Within HSE, BiSbI6 (space group R3) (remark: doubtful: it includes the strain energy of another functional's geometry) is found to have a mixing energy relative to BiI3 and SbI3 in the R-3 structure of 0.243 meV per atom.